First-principles data

HSEsol gives Mg4As2Te in Fd-3m a calculated minimum direct energy gap of 1.79 eV, a calculated band gap with SOC of 1.68 eV, a mass per unit volume of 3.44 g/cc and a decomposition energy ΔE_d (compound minus competing phases) of 23 meV atom⁻¹. Boltzmann equation in PET-MAD, on a structure that the potential relaxed and DFT didn't gives Al₂Ba₃Ga₄O₁₂SrTe in Cm, monoclinic (temperature: 300) a direction-averaged lattice thermal conductivity at 300 K from the phonon BTE with a machine-learning interatomic potential of 1.06 W m⁻¹ K⁻¹, a lattice contribution to the thermal conductivity at 300 K, maximum over all directions (Boltzmann transport, machine-learnt potential) of 1.22 W m⁻¹ K⁻¹, a MLIP-BTE phonon thermal conductivity at 300 K, minimised over all directions of 0.97 W m⁻¹ K⁻¹, a κ_L anisotropy (max/min) at 300 K from the phonon BTE with an ML potential of 1.25, an average isotopically pure lattice thermal conductivity at 300 K (BTE, machine-learning potential) of 1.07 W m⁻¹ K⁻¹ and a mean frequency-normalised phonon linewidth at 300 K from MLIP-based Boltzmann transport of 4.23 %. r²SCAN+rVV10 predicts that CuHg2GaTe4 in I-4 has a bulk modulus B_0 of 50 GPa. r²SCAN+rVV10 gives the (11-28) surface of WMoSe4 in P-6m2 an E_surf of 1.03 J/m^2.